| compound | space group | system | method | remark | result |
|---|---|---|---|---|---|
| amorphous In-Ga-Zn-O (In:Ga:Zn = 1:4:1) | - | O atom (bonded to 3 Ga; 3.98 Å from the defect) at an O vacancy (charge +2; the missing O was bonded to 2 Ga and 1 Zn; nearest metals Ga at 2.1 Å, Ga at 2.4 Å, Ga at 2.8 Å, Ga at 3.0 Å and Zn at 3.2 Å) | HSE06 on r2SCAN geometries | such values missed their lab check; a learned potential made the glass | ¹⁷O NMR quadrupolar coupling parameter C_Q 5.61 MHz |
| wurtzite AlN | P63mc | Pt on Al's site, charge 0, spin 3/2, about C3v symmetry, nucleus: Al with 4 N at 1.88 to 1.89 Å, 3.14 Å from the atom with the most spin, mean of 3 alike | HSE06 | the isotropic part lacks core polarization | smallest-magnitude principal value of the ²⁷Al hyperfine tensor -0.14 MHz; aluminum-27 A-tensor principal value ranked second by magnitude -0.77 MHz; principal ²⁷Al hyperfine coupling of largest magnitude 0.98 MHz |